* non-crystalline NiTaSi (atomic ratio Ni:Ta:Si = 61:6:33): r²SCAN (remark: a learned potential made the glass; some cells are partly ordered) mass density ρ_m 8.13 g/cm³